Relaxed structures from a DFT study of these cases:
- dimethylbis(methylcyclopentadienyl)hafnium adsorbed on bare Mo(110)
- the reaction Hf(MeCp)2Me2 → HfC12H13* + H* + CH3* + CH3* (in which further bonds part too; Hf(MeCp)2Me2 = dimethylbis(methylcyclopentadienyl)hafnium) on bare Mo(110)
- the reaction Hf(MeCp)2Me2 → Hf(MeCp)Me2* + MeCp* (Hf(MeCp)2Me2 = dimethylbis(methylcyclopentadienyl)hafnium) on bare Mo(110)
- the reaction Hf(MeCp)2Me2 → Hf(MeCp)2Me* + Me* (Hf(MeCp)2Me2 = dimethylbis(methylcyclopentadienyl)hafnium) on bare Mo(110)

They can include metastable forms and reference structures, such as a clean host or a free molecule. Learned potentials proposed many of the starting structures, and made any amorphous part.

A slab (C14H20HfMo64), relaxed in r2SCAN+rVV10 with the first 32 atoms held:
99
Lattice="10.8912 0 0 -3.6304 10.2683 0 0 0 30" pbc="T T F"
Mo 0.908 1.284 6
Mo 3.63 1.284 6
Mo 6.353 1.284 6
Mo 9.076 1.284 6
Mo 0 3.851 6
Mo 2.723 3.851 6
Mo 5.446 3.851 6
Mo 8.168 3.851 6
Mo -0.908 6.418 6
Mo 1.815 6.418 6
Mo 4.538 6.418 6
Mo 7.261 6.418 6
Mo -1.815 8.985 6
Mo 0.908 8.985 6
Mo 3.63 8.985 6
Mo 6.353 8.985 6
Mo 0 0 8.223
Mo 2.723 0 8.223
Mo 5.446 0 8.223
Mo 8.168 0 8.223
Mo -0.908 2.567 8.223
Mo 1.815 2.567 8.223
Mo 4.538 2.567 8.223
Mo 7.261 2.567 8.223
Mo -1.815 5.134 8.223
Mo 0.908 5.134 8.223
Mo 3.63 5.134 8.223
Mo 6.353 5.134 8.223
Mo -2.723 7.701 8.223
Mo 0 7.701 8.223
Mo 2.723 7.701 8.223
Mo 5.446 7.701 8.223
Mo 0.903 1.268 10.437
Mo 2.727 3.847 10.444
Mo 8.171 3.851 10.442
Mo -0.907 6.419 10.447
Mo 4.549 6.432 10.428
Mo 0.908 8.986 10.443
Mo 3.617 1.292 10.47
Mo 6.343 1.292 10.456
Mo 9.074 1.284 10.452
Mo 0.013 3.845 10.46
Mo 5.439 3.851 10.463
Mo 1.822 6.413 10.457
Mo 7.265 6.414 10.461
Mo -1.809 8.986 10.462
Mo 3.631 8.982 10.45
Mo 6.354 8.985 10.465
Mo 7.271 2.578 12.593
Mo 9.961 2.561 12.571
Mo -1.8 5.13 12.601
Mo 3.644 5.111 12.611
Mo 6.386 5.14 12.567
Mo 0.855 5.17 12.607
Mo -2.721 7.697 12.596
Mo 0.011 7.69 12.588
Mo 2.727 7.702 12.575
Mo 5.445 7.704 12.585
Mo -0.909 10.25 12.586
Mo 1.831 10.26 12.576
Mo 4.541 10.262 12.594
Mo 7.251 10.261 12.58
Mo 4.595 2.524 12.678
Mo 1.807 2.571 12.663
C 2.119 4.216 14.474
H 1.346 4.968 14.744
C 3.557 4.514 14.789
C 1.906 2.805 14.917
H 2.823 0.097 15.036
H 3.959 5.497 15.019
C 4.188 3.232 15.133
C 3.198 2.219 15.198
H 0.966 2.404 15.274
H 5.223 3.108 15.425
H 4.463 0.527 15.568
C 3.413 0.81 15.638
H 3.918 7.545 15.762
H -0.005 4.457 16.546
H 5.633 5.545 16.64
H 3.072 0.663 16.665
H 0.635 6.088 16.708
H 2.48 7.857 16.74
C 3.547 7.63 16.788
Hf 2.761 4.185 17.01
C 0.711 5.069 17.108
H 4.05 8.496 17.227
C 4.884 5.489 17.419
C 3.817 6.403 17.598
H 1.55 1.707 17.666
H 0.36 5.111 18.144
C 2.232 2.374 18.203
C 4.796 4.488 18.414
H 5.459 3.642 18.525
H 3.063 1.775 18.588
C 3.076 5.961 18.725
H 1.685 2.745 19.078
H 2.198 6.447 19.121
C 3.682 4.787 19.232
H 3.348 4.213 20.08

A slab (C14H20HfMo64), relaxed in r2SCAN+rVV10 with the first 32 atoms held:
99
Lattice="10.8912 0 0 -3.6304 10.2683 0 0 0 30" pbc="T T F"
Mo 0.908 1.284 6
Mo 3.63 1.284 6
Mo 6.353 1.284 6
Mo 9.076 1.284 6
Mo 0 3.851 6
Mo 2.723 3.851 6
Mo 5.446 3.851 6
Mo 8.168 3.851 6
Mo -0.908 6.418 6
Mo 1.815 6.418 6
Mo 4.538 6.418 6
Mo 7.261 6.418 6
Mo -1.815 8.985 6
Mo 0.908 8.985 6
Mo 3.63 8.985 6
Mo 6.353 8.985 6
Mo 0 0 8.223
Mo 2.723 0 8.223
Mo 5.446 0 8.223
Mo 8.168 0 8.223
Mo -0.908 2.567 8.223
Mo 1.815 2.567 8.223
Mo 4.538 2.567 8.223
Mo 7.261 2.567 8.223
Mo -1.815 5.134 8.223
Mo 0.908 5.134 8.223
Mo 3.63 5.134 8.223
Mo 6.353 5.134 8.223
Mo -2.723 7.701 8.223
Mo 0 7.701 8.223
Mo 2.723 7.701 8.223
Mo 5.446 7.701 8.223
Mo 0.901 1.263 10.437
Mo 6.336 1.291 10.443
Mo 9.075 1.286 10.443
Mo 8.171 3.849 10.437
Mo 2.731 3.868 10.442
Mo 7.26 6.422 10.449
Mo 0.898 8.984 10.443
Mo 6.364 8.99 10.449
Mo 3.61 1.298 10.465
Mo 0.024 3.842 10.461
Mo 5.424 3.861 10.464
Mo -0.887 6.41 10.455
Mo 1.837 6.402 10.481
Mo 4.545 6.438 10.451
Mo -1.811 8.979 10.45
Mo 3.634 8.983 10.454
Mo 8.147 0.029 12.574
Mo 1.8 2.486 12.643
Mo 7.28 2.559 12.56
Mo 9.934 2.592 12.565
Mo 6.402 5.103 12.551
Mo 9.058 5.138 12.552
Mo 5.45 7.647 12.605
Mo -0.008 7.708 12.576
Mo 8.163 7.682 12.586
Mo 2.699 7.757 12.609
Mo -0.856 10.235 12.62
Mo 1.827 10.254 12.56
Mo 7.226 10.265 12.553
Mo 4.518 2.607 12.697
Mo 0.94 5.076 12.741
Mo 3.585 5.144 12.746
C 4.005 7.025 14.323
C 1.663 1.158 14.485
H 5.553 2.152 14.496
H -0.126 5.537 14.542
H 2.235 0.174 14.561
H 0.615 0.856 14.71
H 5 7.373 14.707
H 3.841 6.012 14.771
H 3.264 7.673 14.826
H -0.663 2.915 15.067
C 4.861 2.62 15.246
Hf 2.492 3.471 15.242
H 5.471 4.769 15.183
C 0.392 4.879 15.288
H 0.604 10.162 15.4
H 1.963 1.476 15.543
C 0.008 3.555 15.63
H 1.385 7.405 15.636
C 4.923 3.983 15.682
C 4.255 1.855 16.288
C 4.225 0.369 16.386
C 1.156 5.411 16.372
C 1.512 6.846 16.566
H 3.356 0.006 16.94
H 5.122 0.029 16.913
C 0.609 3.228 16.864
C 4.271 4.068 16.923
H 2.534 6.988 16.923
C 3.852 2.759 17.29
C 1.291 4.386 17.326
H 0.839 7.284 17.308
H 0.5 2.295 17.398
H 4.134 4.968 17.504
H 3.349 2.484 18.206
H 1.811 4.476 18.268

A slab (C14H20HfMo64), relaxed in r2SCAN+rVV10 with the first 32 atoms held:
99
Lattice="10.8912 0 0 -3.6304 10.2683 0 0 0 30" pbc="T T F"
Mo 0.908 1.284 6
Mo 3.63 1.284 6
Mo 6.353 1.284 6
Mo 9.076 1.284 6
Mo 0 3.851 6
Mo 2.723 3.851 6
Mo 5.446 3.851 6
Mo 8.168 3.851 6
Mo -0.908 6.418 6
Mo 1.815 6.418 6
Mo 4.538 6.418 6
Mo 7.261 6.418 6
Mo -1.815 8.985 6
Mo 0.908 8.985 6
Mo 3.63 8.985 6
Mo 6.353 8.985 6
Mo 0 0 8.223
Mo 2.723 0 8.223
Mo 5.446 0 8.223
Mo 8.168 0 8.223
Mo -0.908 2.567 8.223
Mo 1.815 2.567 8.223
Mo 4.538 2.567 8.223
Mo 7.261 2.567 8.223
Mo -1.815 5.134 8.223
Mo 0.908 5.134 8.223
Mo 3.63 5.134 8.223
Mo 6.353 5.134 8.223
Mo -2.723 7.701 8.223
Mo 0 7.701 8.223
Mo 2.723 7.701 8.223
Mo 5.446 7.701 8.223
Mo 3.624 1.263 10.433
Mo 2.72 3.845 10.443
Mo -0.003 3.854 10.443
Mo 5.431 3.856 10.447
Mo -0.903 6.415 10.447
Mo 7.266 6.439 10.437
Mo 0.908 8.987 10.447
Mo 0.898 1.282 10.463
Mo 6.349 1.284 10.45
Mo 9.07 1.287 10.451
Mo 8.151 3.855 10.458
Mo 1.833 6.407 10.464
Mo 4.551 6.408 10.475
Mo -1.812 8.986 10.464
Mo 3.632 8.984 10.45
Mo 6.345 8.987 10.465
Mo 2.735 0.013 12.584
Mo 5.443 0.007 12.582
Mo 8.148 0.032 12.583
Mo 7.285 2.545 12.619
Mo 1.764 2.561 12.562
Mo 4.534 2.608 12.583
Mo 9.961 2.583 12.599
Mo -1.785 5.138 12.577
Mo 0.903 5.121 12.595
Mo -2.692 7.721 12.565
Mo 0.002 7.703 12.594
Mo 2.694 7.722 12.571
Mo 5.432 7.701 12.626
Mo 7.257 10.267 12.59
Mo 3.577 5.131 12.743
Mo 6.405 5.162 12.656
C 5.962 3.58 14.493
C 4.443 3.603 14.624
H 4.848 7.945 14.654
H 6.535 2.711 14.855
C 6.421 4.936 14.894
H 3.877 2.754 15.008
C 4.062 5.014 14.966
C 5.28 5.808 14.984
H 7.405 5.175 15.271
H 3.128 5.314 15.427
C 5.343 7.238 15.384
H 6.362 7.572 15.564
H 3.059 0.796 15.762
H 4.69 0.439 16.334
H 4.741 7.429 16.277
H 2.068 3.163 16.487
C 3.679 0.703 16.657
H 7.868 3.169 16.728
Hf 5.147 3.91 16.938
H 6.958 1.684 16.979
H -0.338 10.122 17.228
C 7.022 2.738 17.278
C 2.792 3.065 17.287
C 3.646 1.95 17.481
H 6.608 6.262 17.569
C 5.819 5.702 18.078
H 7.287 2.745 18.341
C 3.054 4.018 18.296
H 2.574 4.98 18.403
H 5.044 6.412 18.384
C 4.432 2.226 18.63
H 5.182 1.57 19.044
H 6.257 5.31 19.004
C 4.063 3.493 19.135
H 4.487 3.984 19.997

A slab (C14H20HfMo64), relaxed in r2SCAN+rVV10 with the first 32 atoms held:
99
Lattice="10.8912 0 0 -3.6304 10.2683 0 0 0 30" pbc="T T F"
Mo 0.908 1.284 6
Mo 3.63 1.284 6
Mo 6.353 1.284 6
Mo 9.076 1.284 6
Mo 0 3.851 6
Mo 2.723 3.851 6
Mo 5.446 3.851 6
Mo 8.168 3.851 6
Mo -0.908 6.418 6
Mo 1.815 6.418 6
Mo 4.538 6.418 6
Mo 7.261 6.418 6
Mo -1.815 8.985 6
Mo 0.908 8.985 6
Mo 3.63 8.985 6
Mo 6.353 8.985 6
Mo 0 0 8.223
Mo 2.723 0 8.223
Mo 5.446 0 8.223
Mo 8.168 0 8.223
Mo -0.908 2.567 8.223
Mo 1.815 2.567 8.223
Mo 4.538 2.567 8.223
Mo 7.261 2.567 8.223
Mo -1.815 5.134 8.223
Mo 0.908 5.134 8.223
Mo 3.63 5.134 8.223
Mo 6.353 5.134 8.223
Mo -2.723 7.701 8.223
Mo 0 7.701 8.223
Mo 2.723 7.701 8.223
Mo 5.446 7.701 8.223
Mo 0.91 1.282 10.449
Mo 3.627 1.28 10.442
Mo 0.001 3.837 10.45
Mo 8.167 3.863 10.449
Mo 4.54 6.421 10.442
Mo 7.258 6.417 10.449
Mo 6.351 1.285 10.453
Mo 9.073 1.289 10.459
Mo 2.719 3.843 10.453
Mo 5.449 3.858 10.454
Mo -0.904 6.412 10.459
Mo 1.818 6.416 10.453
Mo -1.822 8.981 10.457
Mo 0.917 8.976 10.451
Mo 3.622 8.994 10.45
Mo 6.36 8.989 10.456
Mo 5.46 0.013 12.618
Mo 10.88 -0.001 12.594
Mo 7.257 2.522 12.6
Mo 4.533 2.592 12.64
Mo 9.967 2.56 12.57
Mo -1.799 5.141 12.571
Mo 3.634 5.108 12.64
Mo 0.911 5.178 12.6
Mo -2.711 7.702 12.593
Mo -0.047 7.737 12.585
Mo 2.708 7.686 12.62
Mo 5.446 7.705 12.556
Mo 4.584 10.232 12.585
Mo -0.908 10.265 12.557
Mo 1.838 2.551 12.66
Mo 6.33 5.149 12.66
C 5.688 1.841 14.448
C 2.476 5.863 14.443
H 6.811 1.989 14.532
H 1.354 5.71 14.531
H 5.571 0.722 14.628
H 2.588 6.984 14.625
H 1.078 2.192 14.691
H 7.095 5.51 14.688
H 3.245 0.719 15.307
Hf 4.091 3.842 15.31
H 4.919 6.972 15.303
C 1.857 2.455 15.431
C 6.316 5.242 15.427
H 5.462 2.133 15.513
H 2.711 5.569 15.503
H 8.216 3.236 15.622
H -0.036 4.467 15.63
C 2.919 1.606 15.83
C 5.251 6.086 15.826
C 1.693 3.463 16.423
C 6.485 4.235 16.418
C 7.651 3.315 16.555
C 0.53 4.387 16.561
H 7.364 2.309 16.871
H 0.82 5.391 16.878
C 3.462 2.122 17.023
C 4.712 5.569 17.02
H 8.325 3.713 17.318
H -0.143 3.989 17.326
C 2.702 3.265 17.387
C 5.476 4.429 17.384
H 4.275 1.689 17.587
H 3.897 5.998 17.584
H 5.352 3.839 18.28
H 2.83 3.855 18.282

A slab (C14H20HfMo64), relaxed in r2SCAN+rVV10 with the first 32 atoms held:
99
Lattice="10.8912 0 0 -3.6304 10.2683 0 0 0 30" pbc="T T F"
Mo 0.908 1.284 6
Mo 3.63 1.284 6
Mo 6.353 1.284 6
Mo 9.076 1.284 6
Mo 0 3.851 6
Mo 2.723 3.851 6
Mo 5.446 3.851 6
Mo 8.168 3.851 6
Mo -0.908 6.418 6
Mo 1.815 6.418 6
Mo 4.538 6.418 6
Mo 7.261 6.418 6
Mo -1.815 8.985 6
Mo 0.908 8.985 6
Mo 3.63 8.985 6
Mo 6.353 8.985 6
Mo 0 0 8.223
Mo 2.723 0 8.223
Mo 5.446 0 8.223
Mo 8.168 0 8.223
Mo -0.908 2.567 8.223
Mo 1.815 2.567 8.223
Mo 4.538 2.567 8.223
Mo 7.261 2.567 8.223
Mo -1.815 5.134 8.223
Mo 0.908 5.134 8.223
Mo 3.63 5.134 8.223
Mo 6.353 5.134 8.223
Mo -2.723 7.701 8.223
Mo 0 7.701 8.223
Mo 2.723 7.701 8.223
Mo 5.446 7.701 8.223
Mo 6.353 1.284 10.433
Mo 2.715 3.841 10.446
Mo -0.905 6.417 10.433
Mo 4.541 6.424 10.437
Mo 7.269 6.42 10.444
Mo 3.63 8.992 10.445
Mo 6.367 9.007 10.423
Mo 0.91 1.287 10.465
Mo 3.637 1.277 10.46
Mo 9.071 1.286 10.459
Mo -0.008 3.854 10.46
Mo 5.429 3.863 10.467
Mo 8.153 3.859 10.455
Mo 1.832 6.407 10.469
Mo -1.811 8.981 10.461
Mo 0.923 8.971 10.459
Mo 8.145 0.033 12.564
Mo 1.8 2.547 12.581
Mo 4.545 2.506 12.555
Mo 7.249 2.554 12.587
Mo 9.982 2.562 12.594
Mo 0.846 5.125 12.559
Mo 9.05 5.143 12.595
Mo -2.684 7.69 12.563
Mo -0.004 7.686 12.589
Mo 5.439 7.689 12.567
Mo 1.832 10.247 12.594
Mo -0.916 10.266 12.594
Mo 7.259 10.263 12.582
Mo 3.604 5.105 12.711
Mo 6.35 5.142 12.674
Mo 2.743 7.7 12.691
C 5.587 6.602 14.59
C 4.331 7.458 14.624
C 5.097 5.178 14.704
C 3.178 6.521 14.76
H 5.729 4.358 15.03
C 3.648 5.152 14.961
H 6.495 6.936 15.104
H 4.338 8.422 15.119
H 2.225 6.833 15.173
H 1.845 4.092 15.439
H 3.294 3.094 15.479
C 2.901 4.085 15.721
H 7.461 4.674 16.497
H 6.399 8.923 16.505
H 2.954 4.221 16.808
Hf 4.892 6.506 16.89
H -2.28 7.104 17.044
H 4.746 9.275 16.987
C 5.597 8.611 17.186
H 5.229 3.428 17.346
C 6.832 4.98 17.324
H 2.427 7.735 17.339
C 5.655 4.324 17.772
C 2.939 6.928 17.878
H 2.23 6.098 17.963
C 8.254 7.004 18.071
C 7.071 6.099 18.154
H 5.935 8.835 18.2
H 8.032 7.999 18.454
H -1.814 6.596 18.664
C 5.158 5.042 18.882
H 3.123 7.294 18.894
C 6.02 6.142 19.104
H 4.265 4.812 19.443
H 5.89 6.904 19.859

A slab (C14H20HfMo64), relaxed in r2SCAN+rVV10 with the first 32 atoms held:
99
Lattice="10.8912 0 0 -3.6304 10.2683 0 0 0 30" pbc="T T F"
Mo 0.908 1.284 6
Mo 3.63 1.284 6
Mo 6.353 1.284 6
Mo 9.076 1.284 6
Mo 0 3.851 6
Mo 2.723 3.851 6
Mo 5.446 3.851 6
Mo 8.168 3.851 6
Mo -0.908 6.418 6
Mo 1.815 6.418 6
Mo 4.538 6.418 6
Mo 7.261 6.418 6
Mo -1.815 8.985 6
Mo 0.908 8.985 6
Mo 3.63 8.985 6
Mo 6.353 8.985 6
Mo 0 0 8.223
Mo 2.723 0 8.223
Mo 5.446 0 8.223
Mo 8.168 0 8.223
Mo -0.908 2.567 8.223
Mo 1.815 2.567 8.223
Mo 4.538 2.567 8.223
Mo 7.261 2.567 8.223
Mo -1.815 5.134 8.223
Mo 0.908 5.134 8.223
Mo 3.63 5.134 8.223
Mo 6.353 5.134 8.223
Mo -2.723 7.701 8.223
Mo 0 7.701 8.223
Mo 2.723 7.701 8.223
Mo 5.446 7.701 8.223
Mo 0.905 1.268 10.43
Mo 6.343 1.288 10.449
Mo 8.154 3.842 10.435
Mo 5.449 3.851 10.443
Mo 4.541 6.424 10.449
Mo 0.924 8.993 10.435
Mo 3.643 8.998 10.446
Mo 6.359 8.984 10.441
Mo 3.623 1.283 10.451
Mo 9.075 1.294 10.474
Mo -0.004 3.846 10.478
Mo 2.701 3.87 10.47
Mo -0.893 6.396 10.453
Mo 1.792 6.414 10.469
Mo 7.262 6.418 10.455
Mo -1.81 8.981 10.452
Mo 8.179 0.045 12.548
Mo 4.561 2.542 12.559
Mo 1.794 2.571 12.616
Mo 7.227 2.579 12.607
Mo 9.972 2.58 12.576
Mo -1.808 5.142 12.609
Mo 3.645 5.092 12.574
Mo 6.386 5.122 12.59
Mo 5.452 7.649 12.641
Mo -0.054 7.666 12.616
Mo 2.794 7.835 12.604
Mo 8.074 7.75 12.581
Mo -0.929 10.253 12.581
Mo 1.783 10.253 12.639
Mo 7.264 10.252 12.591
Mo 0.961 5.157 12.861
C -0.502 6.175 14.375
H 2.199 2.744 14.52
H -0.834 7.288 14.452
C 1.602 3.735 14.644
H 3.58 4.742 14.59
H -1.488 5.655 14.628
H 4.969 7.334 14.623
C 3.993 7.928 14.597
C 2.474 4.911 14.763
H 4.242 8.934 14.943
Hf 1.541 7.559 15.086
H 5.002 0.541 15.279
H 9.778 2.821 15.363
H -0.032 5.994 15.381
H 3.645 7.422 15.543
H -0.924 9.438 15.578
H 0.091 1.668 15.914
C 0.784 3.691 15.86
C 1.228 9.933 15.906
C -0.284 2.684 16.079
C 2.193 5.553 16.077
C 0.009 9.226 16.082
H 7.515 0.323 16.232
C 1.162 4.711 16.683
H 3.055 5.802 16.698
C 2.19 9.402 16.802
H -0.705 2.748 17.084
C 0.231 8.225 17.059
C 3.537 9.987 17.072
H 4.289 9.226 17.289
H -0.497 7.514 17.42
C 1.579 8.329 17.493
H 0.718 4.911 17.653
H 7.108 0.379 17.942
H 2.052 7.712 18.243

A slab (C14H20HfMo64), relaxed in r2SCAN+rVV10 with the first 32 atoms held:
99
Lattice="10.8912 0 0 -3.6304 10.2683 0 0 0 30" pbc="T T F"
Mo 0.908 1.284 6
Mo 3.63 1.284 6
Mo 6.353 1.284 6
Mo 9.076 1.284 6
Mo 0 3.851 6
Mo 2.723 3.851 6
Mo 5.446 3.851 6
Mo 8.168 3.851 6
Mo -0.908 6.418 6
Mo 1.815 6.418 6
Mo 4.538 6.418 6
Mo 7.261 6.418 6
Mo -1.815 8.985 6
Mo 0.908 8.985 6
Mo 3.63 8.985 6
Mo 6.353 8.985 6
Mo 0 0 8.223
Mo 2.723 0 8.223
Mo 5.446 0 8.223
Mo 8.168 0 8.223
Mo -0.908 2.567 8.223
Mo 1.815 2.567 8.223
Mo 4.538 2.567 8.223
Mo 7.261 2.567 8.223
Mo -1.815 5.134 8.223
Mo 0.908 5.134 8.223
Mo 3.63 5.134 8.223
Mo 6.353 5.134 8.223
Mo -2.723 7.701 8.223
Mo 0 7.701 8.223
Mo 2.723 7.701 8.223
Mo 5.446 7.701 8.223
Mo 0.906 1.281 10.449
Mo 3.63 1.284 10.432
Mo 6.355 1.286 10.449
Mo 9.076 1.284 10.422
Mo -0.007 3.833 10.442
Mo 8.169 3.849 10.447
Mo 5.423 3.861 10.45
Mo 7.26 6.418 10.436
Mo -1.793 8.975 10.449
Mo 3.638 9.002 10.442
Mo 6.352 8.986 10.447
Mo 2.695 3.865 10.476
Mo -0.885 6.407 10.465
Mo 1.815 6.418 10.471
Mo 4.515 6.429 10.465
Mo 0.936 8.971 10.476
Mo 2.716 0.002 12.558
Mo 5.423 0.082 12.603
Mo 1.837 2.485 12.603
Mo 4.545 2.565 12.558
Mo 7.264 2.603 12.572
Mo 9.971 2.585 12.585
Mo 6.369 5.128 12.555
Mo 9.022 5.169 12.555
Mo 5.499 7.666 12.555
Mo 8.153 7.708 12.555
Mo 7.257 10.232 12.572
Mo 4.55 10.25 12.585
Mo 0.915 5.085 12.734
Mo 3.591 5.185 12.74
Mo 0.039 7.65 12.74
Mo 2.715 7.75 12.735
C 0.491 3.193 14.295
C 3.139 9.643 14.296
H 4.677 4.711 14.503
H -1.049 8.126 14.501
H -0.503 2.854 14.689
H 0.613 4.263 14.688
H 3.016 8.576 14.692
H 4.132 9.984 14.69
H 1.24 2.62 14.864
H 2.389 10.219 14.861
H -1.263 5.492 15.158
Hf 1.813 6.417 15.207
H 4.888 7.345 15.159
C 4.053 5.27 15.254
C -0.426 7.566 15.253
H 3.235 2.627 15.449
H 0.392 10.209 15.448
C -0.654 6.223 15.675
C 4.279 6.614 15.675
C 3.34 4.597 16.296
C 0.286 8.24 16.296
C 3.158 3.124 16.421
C 0.471 9.712 16.42
H 2.206 2.855 16.884
C 0.002 6.038 16.905
C 3.622 6.799 16.905
H 1.424 9.98 16.879
H 3.957 2.721 17.052
H -0.326 10.117 17.053
C 3.061 5.551 17.291
C 0.563 7.286 17.291
H 0.032 5.12 17.475
H 3.59 7.717 17.474
H 2.526 5.353 18.209
H 1.097 7.484 18.209

A slab (C14H20HfMo64), relaxed in r2SCAN+rVV10 with the first 32 atoms held:
99
Lattice="10.8912 0 0 -3.6304 10.2683 0 0 0 30" pbc="T T F"
Mo 0.908 1.284 6
Mo 3.63 1.284 6
Mo 6.353 1.284 6
Mo 9.076 1.284 6
Mo 0 3.851 6
Mo 2.723 3.851 6
Mo 5.446 3.851 6
Mo 8.168 3.851 6
Mo -0.908 6.418 6
Mo 1.815 6.418 6
Mo 4.538 6.418 6
Mo 7.261 6.418 6
Mo -1.815 8.985 6
Mo 0.908 8.985 6
Mo 3.63 8.985 6
Mo 6.353 8.985 6
Mo 0 0 8.223
Mo 2.723 0 8.223
Mo 5.446 0 8.223
Mo 8.168 0 8.223
Mo -0.908 2.567 8.223
Mo 1.815 2.567 8.223
Mo 4.538 2.567 8.223
Mo 7.261 2.567 8.223
Mo -1.815 5.134 8.223
Mo 0.908 5.134 8.223
Mo 3.63 5.134 8.223
Mo 6.353 5.134 8.223
Mo -2.723 7.701 8.223
Mo 0 7.701 8.223
Mo 2.723 7.701 8.223
Mo 5.446 7.701 8.223
Mo 0.89 1.274 10.448
Mo 5.457 3.828 10.432
Mo 8.151 3.848 10.421
Mo 2.733 3.863 10.442
Mo -0.874 6.416 10.428
Mo 1.823 6.423 10.442
Mo 4.561 6.428 10.432
Mo 0.919 8.997 10.44
Mo 3.608 1.279 10.459
Mo 6.338 1.297 10.466
Mo 9.046 1.304 10.476
Mo 0.015 3.839 10.461
Mo 7.27 6.432 10.452
Mo -1.808 8.979 10.468
Mo 3.641 8.983 10.468
Mo 6.352 9.003 10.463
Mo 9.905 2.598 12.595
Mo 3.578 5.085 12.593
Mo -1.759 5.169 12.581
Mo 6.393 5.175 12.605
Mo -2.689 7.702 12.576
Mo 0.028 7.672 12.583
Mo 2.695 7.714 12.572
Mo 5.408 7.663 12.634
Mo -0.898 10.216 12.566
Mo 1.811 10.246 12.566
Mo 4.541 10.239 12.592
Mo 7.224 10.249 12.574
Mo 1.766 2.501 12.658
Mo 4.506 2.599 12.661
Mo 0.949 5.123 12.694
Mo 7.228 2.619 12.769
H 6.803 1.647 14.534
C 3.73 3.828 14.593
C 2.541 4.765 14.643
C 6.074 6.275 14.603
H 5.598 7.315 14.63
C 3.205 2.45 14.704
C 1.362 3.853 14.666
C 1.779 2.493 14.885
H 0.39 4.183 15.014
Hf 7.915 4.628 15.013
H 3.792 1.628 15.103
C 7.149 2.499 15.203
H 4.581 4.09 15.215
H 6.955 6.592 15.211
H 5.402 5.762 15.309
H 1.187 1.719 15.353
H 1.725 6.561 15.53
H 3.469 6.494 15.571
C 2.57 5.882 15.667
H 7.906 2 15.814
H 6.258 2.65 15.834
H -0.245 5.944 15.937
C -1.108 5.544 16.441
H -2.413 7.329 16.576
H 2.528 5.48 16.689
H -0.588 3.398 16.807
C 8.631 6.279 16.778
C -1.297 4.211 16.893
C 7.725 5.398 17.429
C 8.334 4.127 17.537
H 6.752 5.662 17.821
H 8.225 2.02 17.958
H 6.716 2.893 18.241
C 7.803 2.963 18.305
H 8.063 3.068 19.362

A slab (C14H20HfMo64), relaxed in r2SCAN+rVV10 with the first 32 atoms held:
99
Lattice="10.8912 0 0 -3.6304 10.2683 0 0 0 30" pbc="T T F"
Mo 0.908 1.284 6
Mo 3.63 1.284 6
Mo 6.353 1.284 6
Mo 9.076 1.284 6
Mo 0 3.851 6
Mo 2.723 3.851 6
Mo 5.446 3.851 6
Mo 8.168 3.851 6
Mo -0.908 6.418 6
Mo 1.815 6.418 6
Mo 4.538 6.418 6
Mo 7.261 6.418 6
Mo -1.815 8.985 6
Mo 0.908 8.985 6
Mo 3.63 8.985 6
Mo 6.353 8.985 6
Mo 0 0 8.223
Mo 2.723 0 8.223
Mo 5.446 0 8.223
Mo 8.168 0 8.223
Mo -0.908 2.567 8.223
Mo 1.815 2.567 8.223
Mo 4.538 2.567 8.223
Mo 7.261 2.567 8.223
Mo -1.815 5.134 8.223
Mo 0.908 5.134 8.223
Mo 3.63 5.134 8.223
Mo 6.353 5.134 8.223
Mo -2.723 7.701 8.223
Mo 0 7.701 8.223
Mo 2.723 7.701 8.223
Mo 5.446 7.701 8.223
Mo 0.9 1.266 10.441
Mo 6.331 1.294 10.45
Mo 9.077 1.282 10.447
Mo 8.168 3.851 10.436
Mo -0.885 6.408 10.449
Mo 4.545 6.435 10.442
Mo 7.26 6.419 10.447
Mo -1.817 8.983 10.448
Mo 0.908 8.985 10.432
Mo 3.632 8.987 10.449
Mo 6.354 8.985 10.422
Mo 3.602 1.297 10.475
Mo 0.022 3.84 10.464
Mo 2.723 3.851 10.47
Mo 5.423 3.861 10.465
Mo 1.844 6.404 10.475
Mo 8.172 0.036 12.571
Mo 10.878 0.018 12.585
Mo 7.277 2.561 12.555
Mo 9.93 2.602 12.555
Mo 6.406 5.099 12.556
Mo 9.06 5.141 12.555
Mo -0.007 7.703 12.557
Mo 5.458 7.683 12.586
Mo 8.165 7.665 12.571
Mo 2.701 7.783 12.602
Mo -0.886 10.186 12.602
Mo 1.822 10.266 12.557
Mo 1.823 2.519 12.734
Mo 4.499 2.618 12.739
Mo 0.947 5.083 12.739
Mo 3.623 5.183 12.734
C 1.399 0.626 14.294
C 4.046 7.076 14.296
H 5.586 2.145 14.503
H -0.142 5.557 14.501
H 0.405 0.286 14.688
H 1.521 1.695 14.688
H 3.924 6.009 14.692
H 5.039 7.417 14.69
H 2.148 0.052 14.862
H 3.296 7.652 14.861
H -0.355 2.923 15.157
Hf 2.721 3.85 15.207
H 5.797 4.779 15.157
C 4.961 2.704 15.253
C 0.482 4.998 15.252
H 1.299 7.641 15.448
H 4.144 0.06 15.45
C 0.255 3.654 15.673
C 5.187 4.048 15.673
C 4.248 2.031 16.296
C 1.194 5.671 16.295
C 4.066 0.558 16.421
C 1.377 7.144 16.42
H 3.114 0.29 16.883
C 0.911 3.469 16.904
C 4.53 4.234 16.903
H 2.331 7.413 16.88
H 4.864 0.155 17.054
H 0.58 7.549 17.052
C 3.97 2.986 17.29
C 1.471 4.718 17.29
H 0.941 2.552 17.473
H 4.498 5.152 17.472
H 3.435 2.789 18.208
H 2.005 4.915 18.209
